aqueous hydrolysis of the Si–O bond in the Al silicate model cluster SiF3-OAl(OH)2(H2O) with the assistance of H3PO4, 3 further explicit waters, etchant at 1 mol/L, associative path by r²SCAN-D4/SMD//B3LYP-D4 (remark: this method missed its lab check; the metal has fewer neighbors than in many solids, so may react far more easily than its film; the metal may hold too few waters; forms with a further bridge, which can be much lower, were left out) → Gibbs energy barrier at 25 °C (largest rise from the reactants or any minimum reached first) 50.0 kJ/mol, log10 of the Eyring rate per bond in s⁻¹ (25 °C, 1 mol/L of etchant) 4.0
Si–N bond-breaking reaction between OH⁻ and a cluster mimicking silicon nitride (Si(OH)3-NHSiH3) under aqueous conditions, 4 further explicit waters, etchant at 1 mol/L, associative path by PBE0-D3(BJ)/SMD//B3LYP-D4 (remark: this method missed its lab check; ωB97M-V's Si-N barriers are far below those from measured etch rates) → Gibbs energy barrier at 25 °C (largest rise from the reactants or any minimum reached first) 64.4 kJ/mol, log10 of the Eyring rate per bond in s⁻¹ (25 °C, 1 mol/L of etchant) 1.5
aqueous reaction of water with the In2O3 model cluster In(OH)2(H2O)-OIn(OH)2(H2O) that breaks the In–O bond, 3 further explicit waters, in pure water, hydrolysis by r²SCAN-D4/SMD//B3LYP-D4 (remark: this method missed its lab check; the metal has fewer neighbors than in many solids, so may react far more easily than its film; the metal may hold too few waters; ωB97M-V's barriers on metals are below measured ones; forms with a further bridge, which can be much lower, were left out) → Gibbs energy barrier at 25 °C (largest rise from the reactants or any minimum reached first) 28.3 kJ/mol, log10 of the Eyring rate per bond in s⁻¹ (25 °C, in pure water) 7.8
Si–N bond-breaking reaction between HF2⁻ and a cluster mimicking silicon nitride (Si(OH)3-NH2) under aqueous conditions, 6 further explicit waters, etchant at 1 mol/L, associative path by PBE0-D3(BJ)/SMD//B3LYP-D4 (remark: this method missed its lab check; ωB97M-V's Si-N barriers are far below those from measured etch rates) → Gibbs energy barrier at 25 °C (largest rise from the reactants or any minimum reached first) 33.9 kJ/mol, log10 of the Eyring rate per bond in s⁻¹ (25 °C, 1 mol/L of etchant) 6.9